Computed values

r²SCAN+rVV10 predicts that a (100)-oriented cubic SnBaO3 surface (remark: from the mean of two faces 2.0 eV apart) has a semilocal electron affinity of 3.37 eV and a semilocal ionisation energy of 5.05 eV. Experiment gives SnBaO3 (Pm-3m) an electron affinity of 3.91 eV and an ionisation energy of 7.01 eV.
r²SCAN predicts that Sc4TlSe3 (P63/mmc, #194) has a volume of 22 Å³/atom.
r²SCAN predicts that TaTiCaNaO6 (Pc, #7) has a bulk modulus of 161 GPa.
r²SCAN predicts that a (010)-oriented ordered SrZr0.75Ti0.25O3 surface (P21, #4) has a surface energy of 1.2 J/m2.
r²SCAN+rVV10 predicts that GaSrSiH (P3m1, #156) has an energy of formation of -0.5 eV/atom.
G0W0 from r²SCAN, before the exciton predicts that Y2O4 (C2/m, #12) has a theoretical band gap by G0W0, before the exciton of 6.59 eV.
HSE predicts that Sn7TaW8O32 (P1) has a theoretical band gap of 0.0 eV.
r²SCAN predicts that a (310)-oriented LiSi surface (I41/a, #88) has a surface energy of 0.8 J/m2.